YIn5Bi2O14 in No. 12 | SevenNet-0 (machine-learned potential) | isotropic shear modulus μ (Hill approximation) 49.71 GPa | E_Hill 134.1 GPa | highest phonon frequency at q = 0 for the cell used in the calculation 695.7 cm⁻¹ | Poisson's ratio (Voigt–Reuss–Hill average) 0.349 | longitudinal acoustic velocity (polycrystalline average) 5.425 km/s | vt (polycrystal) 2.614 km/s
RbBrCl2 in No. 166 | DFT (r2SCAN) | bulk modulus 14 GPa
Sr3SiO5 in No. 215 | G0W0+BSE | n(589 nm) with excitonic effects 1.822 [experimental value: Sr3SiO5 (P4/ncc): refractive index 1.785 (at 589 nm, least principal value)]
Ga4SnSb2Te in I-42m | PET-OMAD-S (machine-learned potential) | c44 31.53 GPa | Poisson's ratio (Voigt–Reuss–Hill average) 0.275 | longitudinal acoustic velocity (polycrystalline average) 3.754 km/s | vt (polycrystal) 2.091 km/s | θD from the mean sound velocity 225.8 K
Mg3Pb4S7 in No. 166, +0.75% uniaxial strain along [0001] | hybrid DFT (HSE06) | calculated Eg^dir 1.431 eV
La2Ni4AsPN2 in No. 38 | DFT (r2SCAN) | N(E) within ~0.4 eV of EF 0.635 states/eV per atom | highest phonon frequency at q = 0 for the cell used in the calculation 497.9 cm⁻¹ | formation energy referenced to the Cmcm phases of LaNi2AsN and LaNi2PN -0.607 meV/atom
Rb2AsI5 in I4mm | DFT (PBEsol) | cell volume per atom 44.4 Å³ per atom
PtAlGe in No. 216 | OFR2 | N(E) within ~0.2 eV of EF 0.344 states/eV per atom | average Fermi velocity 8.848 10⁵ m/s
CaPbF6 in Fm-3m | hybrid DFT (HSE06) | calculated Eg^dir 5.975 eV
Ag3AlGa2Se6 in No. 5 | rSCAN | directional harmonic mean hole mass ⟨1/mh*⟩⁻¹ 0.242 m_0
2H-WTe2 in P63/mmc, -0.8% uniaxial strain along [0001] | vdW-DF-cx | cell volume per atom 24.9 Å³ per atom
ScHBr2 in P63/mmc | vdW-DF-C09 (remark: without LO-TO splitting) | highest optical phonon frequency at Γ 1114 cm⁻¹
LaCoBN in No. 129 | hybrid DFT (HSE06) | N(E) within ~0.2 eV of EF 0.131 states/eV per atom
AgAlSiSe4 in I-4, -1% uniaxial strain along [001] | DFT (r2SCAN) | cell volume per atom 24.7 Å³ per atom
CdAlNO in No. 26 | DFT (r2SCAN) | CBM effective mass 0.24 m_0
Ti5MoCo4 in No. 123 | EAM (force field) | isotropic shear modulus μ (Hill approximation) 44.90 GPa | E_Hill 121.2 GPa | c11 155.8 GPa | c12 123.8 GPa | c13 123.6 GPa | c33 155.7 GPa
Hf2GeS4Se2 in No. 8 | r2SCAN+D3(BJ) | cell volume per atom 23.3 Å³ per atom
CaPd3B in No. 99 | AM05 | N(E) within ~0.2 eV of EF 0.386 states/eV per atom
ordered Ta0.75Nb0.25N in No. 187 | DFT (PBEsol) | formation energy from the elements -1.33 eV/atom
Mn2SnS4 in Cmmm, +2.25% shear strain between [010] and [100] | hybrid DFT (HSE06) | calculated bandgap 1.49 eV
Cd3PbSeTe3 in No. 160 | DFT (LDA) | directional harmonic mean hole mass ⟨1/mh*⟩⁻¹ 0.430 m_0
HfFe5 in No. 65 | DFT (PBEsol) (remark: without LO-TO splitting) | highest optical phonon frequency at Γ 281 cm⁻¹
Ti3W5 in No. 119 | DFT (r2SCAN) | N(E) within ~0.2 eV of EF 1.023 states/eV per atom
A15 Mo3Ir | mBEEF | calculated bandgap 0.00 eV [experimental value: band gap 0 eV (a metal, no gap)]
ordered AlAs0.5P0.25Sb0.25 in No. 82 | DFT (PBEsol) (remark: without LO-TO splitting) | highest optical phonon frequency at Γ 390 cm⁻¹
RbTaF6 in No. 225, +2% uniaxial strain along [001] | DFT (PBEsol) | lowest zone-center optical phonon frequency (negative if imaginary) 18.88 cm⁻¹ | orientationally averaged electronic relative permittivity εr,∞ 1.696 | static refractive index n(0) averaged over directions 1.302 | extraordinary minus ordinary refractive index -0.003
Ca3Hf2ZrN6 in No. 12 | SOGGA (remark: doubtful) | CBM effective mass 0.24 m_0
ZnGaAlS4 in No. 82 | DFT (r2SCAN) | cell volume per atom 20.9 Å³ per atom
MgSi2O5 in Cmcm | DFT (PBEsol) | CBM effective mass 0.46 m_0
Cu5Mg in No. 155 | DFT (PBEsol) | ρ0λ along c 8.026 10⁻¹⁶ Ω m²
BaBeSiO4 in Cm | DFT (r2SCAN) | cell volume per atom 13.7 Å³ per atom
Pd2AgSn2 in No. 156 | BLYP | N(E) within ~0.2 eV of EF 0.335 states/eV per atom